Simulation summary

Cu4ZnCdSn2S8 (C2), biaxially strained by +2% in the (001) plane, cell otherwise fixed | GGA-PBEsol | strain energy: 7.859 meV/atom | half-trace of the in-plane stress tensor (compression negative): 3.172 GPa
Ti2Mo2Ru (I4/mmm), +1.2% uniaxial strain along [100] | MACE-MPA-0 (machine-learned potential) | strain energy: 2.385 meV/atom | σ (uniaxial, tension positive): 4.111 GPa